Relaxed structures from a DFT study of Al on In's site at the In core of the 90° Shockley partial in InP (F-43m)

They can include metastable forms and reference structures, such as a clean host or a free molecule. Learned potentials proposed many of the starting structures, and made any amorphous part.

The defect in the dipole's cell (AlIn287P288, charge +3, net moment 1 μB), relaxed in r2SCAN:
576
Lattice="20.4103 -20.5032 0.021 22.9027 20.5032 -0.0398 0 0 16.707" pbc="T T T"
In 23.614 -16.655 0.022
P 23.508 -14.099 0.01
P 11.413 -10.683 0.025
P 28.302 -7.259 -0.002
In 8.952 -6.384 0.02
In 30.702 -6.425 0.017
P 30.783 -3.862 0.003
P 37.697 -3.932 -0.002
P 8.868 -3.816 0.024
In 3.966 -2.986 0.016
In 1.123 0.424 0.012
P 36.882 2.929 -0.006
P 17.426 6.439 -0.005
P 24.592 6.42 -0.013
P 31.877 6.352 0.038
In 34.303 7.234 -0.006
In 19.827 7.284 -0.013
In 27.017 7.264 -0.004
P 12.633 9.781 -0.017
P 19.837 9.83 -0.002
P 27.05 9.825 -0.007
In 15.03 10.626 0.027
In 22.236 10.693 -0.013
In 29.47 10.677 0.008
P 22.185 13.249 -0.017
P 29.443 13.245 -0.011
In 17.391 14.025 -0.007
In 24.589 14.101 -0.02
P 24.462 16.657 -0.034
In 19.644 17.491 -0.031
P 3.558 -0.446 0.085
In 8.26 0.475 0.084
In 14.632 0.63 0.117
In 31.862 3.772 0.109
P 15.003 13.171 0.084
In 33.188 -3.086 0.285
P 33.937 -0.617 0.901
In 11.907 0.688 1.622
P 36.011 -0.631 1.742
P 11.349 3.157 1.91
In 12.665 -6.343 2.041
P 12.745 -3.751 1.952
In 15.256 -2.985 2.039
P 30.043 -0.498 1.998
P 22.95 -0.437 2.028
In 18.249 0.437 2.047
In 25.394 0.446 1.975
In 40.866 0.443 2.047
In 6.778 3.906 2.028
In 13.748 3.991 2.042
In 9.061 7.273 2.009
P 17.634 -17.513 2.094
In 20.042 -16.654 2.102
P 19.914 -14.1 2.097
P 27.081 -14.058 2.073
In 15.028 -13.284 2.101
In 22.315 -13.243 2.097
P 15.034 -10.701 2.098
P 22.284 -10.687 2.088
P 29.451 -10.692 2.064
In 31.851 -9.887 2.081
In 10.209 -9.788 2.118
In 17.462 -9.847 2.092
In 24.679 -9.819 2.088
P 31.844 -7.355 2.087
P 17.52 -7.276 2.087
P 24.718 -7.265 2.08
P 10.226 -7.195 2.106
In 19.947 -6.425 2.081
In 27.118 -6.418 2.08
P 20.101 -3.86 2.075
P 27.224 -3.862 2.067
P 5.234 -3.817 2.112
In 36.518 -3.143 2.101
In 22.528 -2.978 2.065
In 29.622 -3.038 2.087
In 7.65 -2.921 2.14
P 15.843 -0.467 2.065
In 4.805 0.433 2.145
P 4.424 2.976 2.068
P 18.487 2.983 2.065
P 25.697 2.992 2.054
In 35.545 3.709 2.08
In 28.158 3.822 2.067
In 20.896 3.86 2.066
P 35.505 6.307 2.071
P 20.997 6.412 2.076
P 28.235 6.389 2.078
P 13.834 6.504 2.077
In 30.671 7.228 2.131
In 16.246 7.284 2.083
In 23.404 7.283 2.077
P 16.244 9.819 2.109
P 23.435 9.84 2.078
P 30.699 9.811 2.097
In 18.638 10.672 2.087
In 25.847 10.696 2.08
P 18.589 13.219 2.09
P 25.816 13.259 2.072
In 20.976 14.088 2.074
In 28.23 14.121 2.08
P 20.846 16.643 2.059
In 23.233 17.509 2.054
P 22.87 20.057 2.062
In 34.226 -6.535 2.218
P 33.03 2.88 2.248
P 7.281 -0.371 2.266
P 34.168 -4 2.407
In 32.349 0.412 2.645
P 12.345 -0.422 3.9
In 28.825 0.427 4.033
In 37.094 0.423 3.993
In 11.613 -2.916 4.09
P 19.367 -0.46 4.146
P 26.435 -0.439 4.121
P 39.578 -0.439 4.062
In 21.807 0.439 4.135
In 14.72 0.455 4.135
P 14.906 3.002 4.093
P 36.854 2.965 4.15
In 39.294 3.83 4.134
In 17.309 3.862 4.136
In 24.496 3.858 4.146
In 10.229 3.992 4.093
P 10.248 6.515 4.119
P 24.452 16.65 4.146
In 19.646 17.525 4.135
P 21.251 -17.523 4.184
In 23.647 -16.662 4.183
P 16.277 -14.113 4.184
P 23.511 -14.111 4.183
In 18.696 -13.257 4.183
In 25.896 -13.245 4.177
P 11.416 -10.692 4.198
P 18.676 -10.695 4.178
P 25.854 -10.698 4.172
In 28.25 -9.875 4.157
In 13.831 -9.794 4.177
In 21.088 -9.839 4.176
P 21.139 -7.278 4.169
P 28.25 -7.335 4.165
P 13.86 -7.202 4.159
In 30.66 -6.589 4.181
In 16.313 -6.403 4.167
In 23.544 -6.407 4.166
In 9.024 -6.265 4.195
P 30.64 -4.068 4.159
P 37.71 -3.901 4.202
P 16.434 -3.829 4.159
P 23.683 -3.849 4.156
P 9.06 -3.647 4.2
In 3.95 -2.992 4.191
In 18.906 -3 4.157
In 26.091 -2.986 4.153
P 3.593 -0.443 4.207
In 1.169 0.431 4.168
P 29.348 2.946 4.179
P 22.067 2.988 4.153
P 7.873 3.096 4.154
P 31.873 6.345 4.243
P 17.406 6.405 4.168
P 24.606 6.418 4.159
In 34.306 7.221 4.166
In 12.643 7.324 4.161
In 19.809 7.264 4.162
In 27.03 7.277 4.163
P 19.828 9.813 4.17
P 27.074 9.846 4.164
P 12.64 9.85 4.17
In 15.052 10.63 4.205
In 22.227 10.683 4.166
In 29.497 10.72 4.176
P 22.18 13.238 4.162
P 29.506 13.305 4.161
In 17.399 14.049 4.185
In 24.583 14.094 4.158
In 31.847 3.765 4.332
P 15.03 13.162 4.26
In 8.337 0.585 4.422
In 32.926 -3.124 4.485
P 32.249 -0.635 5.124
In 10.85 0.667 5.645
P 30.169 -0.633 5.943
P 36.129 -0.503 6.137
P 20.102 -3.856 6.242
In 29.583 -3.127 6.233
In 22.53 -2.981 6.246
P 15.771 -0.471 6.245
P 22.924 -0.437 6.244
In 18.237 0.435 6.229
In 40.834 0.429 6.152
In 25.345 0.458 6.236
P 18.456 2.984 6.236
P 25.672 3.002 6.247
P 11.408 3.099 6.162
In 13.776 3.925 6.154
In 20.882 3.853 6.238
In 28.12 3.852 6.24
P 20.99 6.405 6.25
P 13.834 6.453 6.231
In 9.052 7.305 6.222
In 23.402 7.271 6.246
P 25.806 13.241 6.245
In 20.979 14.097 6.247
In 28.219 14.095 6.245
P 20.844 16.654 6.226
In 23.232 17.521 6.231
P 22.873 20.072 6.204
P 17.614 -17.522 6.264
In 20.031 -16.667 6.269
P 19.905 -14.11 6.273
P 27.083 -14.06 6.281
In 22.31 -13.256 6.271
In 15.071 -13.237 6.273
P 15.052 -10.667 6.262
P 22.279 -10.698 6.265
P 29.448 -10.663 6.259
In 31.852 -9.862 6.286
In 10.211 -9.787 6.284
In 17.478 -9.83 6.264
In 24.674 -9.83 6.258
P 17.527 -7.264 6.251
P 24.707 -7.278 6.256
P 31.846 -7.328 6.295
P 10.226 -7.192 6.281
In 27.11 -6.452 6.255
In 19.954 -6.419 6.255
In 12.66 -6.328 6.264
P 5.213 -3.85 6.271
P 27.189 -3.899 6.252
P 12.725 -3.723 6.273
In 7.621 -2.953 6.273
In 15.237 -3.017 6.275
In 36.512 -3.049 6.274
In 4.67 0.431 6.339
P 4.394 2.981 6.27
In 35.641 3.835 6.28
In 6.751 3.901 6.265
P 28.223 6.411 6.26
P 35.555 6.396 6.256
In 16.234 7.275 6.253
In 30.658 7.257 6.307
P 16.244 9.811 6.291
P 23.43 9.828 6.252
P 30.695 9.833 6.272
In 18.641 10.659 6.259
In 25.844 10.68 6.252
P 18.598 13.205 6.263
In 34.239 -6.522 6.363
P 7.063 -0.448 6.386
P 33.218 2.935 6.43
P 34.193 -3.981 6.482
In 33.847 0.46 6.819
P 10.852 -0.359 8.126
P 26.63 -0.436 8.248
In 29.124 0.433 8.184
In 37.371 0.399 8.17
P 25.872 -10.65 8.349
In 28.27 -9.806 8.344
P 21.139 -7.271 8.347
P 28.303 -7.257 8.349
P 13.885 -7.238 8.332
In 16.331 -6.428 8.347
In 23.549 -6.405 8.346
P 16.477 -3.859 8.339
P 23.692 -3.842 8.336
In 18.931 -3.005 8.336
In 26.103 -2.966 8.335
In 11.302 -2.916 8.3
P 19.338 -0.46 8.331
P 39.761 -0.454 8.286
In 21.76 0.442 8.324
In 15.064 0.682 8.323
P 36.886 2.931 8.347
P 7.936 2.986 8.337
P 22.047 2.989 8.332
P 29.382 2.974 8.306
P 14.896 3.152 8.321
In 39.302 3.843 8.328
In 17.356 3.909 8.332
In 24.477 3.867 8.333
In 10.253 3.954 8.262
P 17.414 6.439 8.346
P 24.59 6.42 8.342
P 10.249 6.479 8.309
In 34.303 7.236 8.348
In 12.65 7.276 8.322
In 19.823 7.28 8.341
P 12.65 9.806 8.338
P 27.052 9.828 8.347
In 22.234 10.691 8.341
P 22.185 13.247 8.337
P 29.451 13.253 8.342
In 17.398 14.032 8.347
In 24.589 14.1 8.333
P 24.465 16.658 8.319
In 19.647 17.494 8.323
P 21.229 -17.525 8.364
In 23.618 -16.656 8.372
P 16.283 -14.1 8.365
P 23.511 -14.1 8.362
In 18.702 -13.249 8.364
In 25.886 -13.195 8.351
P 11.412 -10.68 8.378
P 18.676 -10.685 8.357
In 13.837 -9.819 8.355
In 21.091 -9.834 8.354
In 8.961 -6.369 8.373
In 30.703 -6.422 8.371
P 30.784 -3.86 8.357
P 37.7 -3.927 8.351
P 8.882 -3.796 8.376
In 3.971 -2.986 8.368
P 3.563 -0.445 8.442
In 1.127 0.426 8.367
In 8.302 0.432 8.412
P 31.877 6.353 8.391
In 27.016 7.266 8.35
P 19.833 9.827 8.351
In 15.045 10.643 8.381
In 29.473 10.683 8.362
P 15.009 13.184 8.438
In 31.863 3.773 8.464
In 33.188 -3.084 8.639
P 33.938 -0.616 9.254
P 36.011 -0.63 10.095
P 12.724 -3.754 10.321
In 25.384 0.444 10.333
In 11.507 0.667 10.313
P 17.638 -17.511 10.448
P 27.079 -14.053 10.426
P 15.034 -10.699 10.447
P 22.288 -10.689 10.441
P 29.446 -10.661 10.43
In 31.855 -9.881 10.437
In 17.462 -9.844 10.447
In 24.684 -9.822 10.442
P 31.846 -7.35 10.441
P 17.518 -7.271 10.446
P 24.721 -7.268 10.433
In 19.947 -6.423 10.436
In 27.121 -6.425 10.437
In 12.658 -6.35 10.398
P 20.097 -3.856 10.433
P 27.226 -3.867 10.422
In 15.23 -3.008 10.394
In 22.526 -2.979 10.421
In 29.623 -3.039 10.442
P 15.75 -0.457 10.431
P 30.046 -0.499 10.352
P 22.935 -0.436 10.396
In 18.217 0.435 10.421
In 40.866 0.444 10.4
P 4.402 2.974 10.434
P 18.453 2.984 10.426
P 25.693 2.99 10.406
P 11.351 3.156 10.436
In 35.547 3.71 10.433
In 28.155 3.821 10.42
In 6.747 3.912 10.4
In 20.876 3.856 10.421
P 35.506 6.308 10.423
P 20.988 6.408 10.43
P 28.233 6.387 10.432
P 13.825 6.468 10.429
In 9.045 7.312 10.389
In 16.235 7.272 10.443
In 23.398 7.28 10.43
P 23.432 9.837 10.432
In 18.636 10.665 10.442
In 25.845 10.695 10.433
P 18.588 13.214 10.444
P 25.816 13.258 10.425
In 20.975 14.086 10.428
In 28.23 14.122 10.432
P 20.847 16.641 10.412
In 23.234 17.509 10.407
P 22.869 20.057 10.414
In 20.049 -16.654 10.459
P 19.917 -14.1 10.451
In 15.029 -13.282 10.453
In 22.319 -13.246 10.451
In 10.206 -9.789 10.471
P 10.219 -7.195 10.462
P 5.236 -3.816 10.466
In 36.519 -3.141 10.454
In 7.651 -2.923 10.498
In 4.822 0.436 10.494
In 13.763 3.946 10.469
In 30.67 7.227 10.484
P 16.241 9.809 10.463
P 30.697 9.811 10.45
In 34.228 -6.532 10.572
P 7.309 -0.369 10.614
P 33.031 2.88 10.601
P 34.169 -3.997 10.761
In 32.351 0.412 10.999
In 37.094 0.423 12.346
P 12.331 -0.471 12.394
P 39.578 -0.44 12.414
In 28.825 0.426 12.385
P 21.252 -17.523 12.546
P 16.277 -14.113 12.536
P 23.511 -14.111 12.54
In 18.696 -13.257 12.535
In 25.895 -13.244 12.536
P 18.677 -10.696 12.53
P 25.854 -10.698 12.529
In 28.25 -9.875 12.533
In 13.832 -9.798 12.529
In 21.089 -9.841 12.528
P 21.14 -7.28 12.52
P 28.25 -7.335 12.528
P 13.861 -7.207 12.511
In 30.66 -6.589 12.537
In 16.307 -6.39 12.524
In 23.545 -6.41 12.519
P 30.641 -4.069 12.514
P 23.684 -3.852 12.509
P 16.42 -3.809 12.52
In 3.95 -2.99 12.546
In 11.588 -2.974 12.482
In 18.897 -2.994 12.512
In 26.092 -2.989 12.506
P 19.302 -0.448 12.532
P 26.436 -0.443 12.472
In 1.17 0.431 12.517
In 21.762 0.436 12.494
P 29.348 2.944 12.531
P 14.897 3.008 12.524
P 22.056 2.984 12.501
P 36.854 2.965 12.503
P 7.851 3.112 12.522
In 39.295 3.83 12.487
In 17.308 3.863 12.525
In 24.488 3.854 12.495
P 17.401 6.406 12.529
P 24.601 6.415 12.511
P 10.242 6.54 12.49
In 34.306 7.219 12.518
In 12.647 7.318 12.518
In 19.805 7.263 12.52
In 27.026 7.274 12.516
P 12.642 9.845 12.521
P 19.826 9.812 12.526
P 27.071 9.843 12.517
In 22.225 10.682 12.521
In 29.494 10.716 12.53
P 22.18 13.237 12.516
P 29.5 13.301 12.517
In 17.399 14.048 12.538
In 24.582 14.094 12.512
P 24.452 16.651 12.499
In 19.646 17.525 12.487
In 23.649 -16.662 12.557
P 11.416 -10.694 12.55
In 9.017 -6.276 12.557
P 37.71 -3.902 12.555
P 9.04 -3.658 12.568
P 3.595 -0.44 12.55
In 14.698 0.474 12.559
In 10.193 4.029 12.581
P 31.873 6.344 12.596
In 15.053 10.628 12.559
P 15.03 13.161 12.613
In 31.847 3.764 12.684
In 32.927 -3.124 12.84
In 8.353 0.609 12.775
P 32.251 -0.636 13.478
In 10.824 0.675 14.101
P 30.17 -0.633 14.295
P 36.129 -0.505 14.491
In 40.834 0.428 14.504
P 17.61 -17.524 14.619
In 20.027 -16.668 14.626
P 19.904 -14.111 14.626
P 27.079 -14.056 14.641
In 22.308 -13.255 14.626
In 15.071 -13.239 14.625
P 15.052 -10.67 14.614
P 22.277 -10.697 14.619
P 29.452 -10.684 14.63
In 31.85 -9.868 14.64
In 10.211 -9.794 14.638
In 17.477 -9.829 14.614
In 24.672 -9.831 14.614
P 17.527 -7.262 14.6
P 24.707 -7.279 14.61
P 31.845 -7.334 14.649
P 10.226 -7.201 14.638
In 19.953 -6.418 14.605
In 27.108 -6.449 14.613
In 12.665 -6.35 14.624
P 20.099 -3.857 14.591
P 27.189 -3.897 14.606
P 5.21 -3.845 14.626
P 12.738 -3.754 14.638
In 29.583 -3.127 14.587
In 36.511 -3.051 14.628
In 15.236 -2.965 14.639
In 22.527 -2.983 14.596
In 7.613 -2.932 14.644
P 22.919 -0.439 14.584
In 18.137 0.433 14.633
In 25.34 0.458 14.581
P 4.411 2.984 14.641
P 18.469 2.974 14.6
P 25.671 3 14.594
In 20.888 3.849 14.594
In 35.64 3.834 14.633
In 13.74 3.92 14.598
In 28.119 3.85 14.59
P 20.991 6.403 14.604
P 28.222 6.409 14.612
P 35.555 6.394 14.609
P 13.828 6.451 14.59
In 9.059 7.28 14.618
In 16.23 7.269 14.62
In 23.401 7.27 14.599
P 16.24 9.807 14.647
P 23.431 9.828 14.606
P 30.693 9.828 14.625
In 18.637 10.657 14.616
In 25.844 10.681 14.605
P 18.597 13.204 14.617
P 25.806 13.242 14.598
In 20.977 14.096 14.601
In 28.218 14.099 14.6
P 20.843 16.653 14.58
In 23.231 17.521 14.584
P 22.873 20.071 14.554
In 34.237 -6.525 14.717
P 7.057 -0.421 14.736
P 15.664 -0.413 14.719
In 4.662 0.432 14.685
P 11.339 3.131 14.673
In 6.77 3.907 14.658
In 30.656 7.253 14.66
P 34.193 -3.985 14.836
P 33.217 2.934 14.783
In 33.847 0.46 15.173
P 10.687 -0.444 16.442
In 29.124 0.434 16.535
In 37.37 0.398 16.524
In 11.291 -2.957 16.639
P 39.761 -0.456 16.639
P 26.63 -0.433 16.594
Al 10.265 3.937 16.645
P 21.227 -17.526 16.719
P 16.281 -14.101 16.719
In 18.7 -13.249 16.716
In 25.883 -13.194 16.711
P 18.674 -10.686 16.707
P 25.87 -10.649 16.705
In 13.839 -9.827 16.71
In 21.088 -9.834 16.706
In 28.27 -9.807 16.703
P 13.892 -7.25 16.69
P 21.137 -7.271 16.698
In 16.332 -6.424 16.696
In 23.546 -6.404 16.698
P 16.48 -3.86 16.684
P 23.691 -3.842 16.686
In 18.93 -3.007 16.688
In 26.1 -2.962 16.686
P 19.352 -0.467 16.668
In 21.765 0.441 16.665
P 22.06 2.987 16.683
P 29.381 2.974 16.658
P 8.078 3.057 16.695
P 14.949 3.134 16.683
In 39.298 3.843 16.682
In 17.367 3.903 16.687
In 24.485 3.867 16.684
P 10.25 6.316 16.663
In 12.619 7.245 16.678
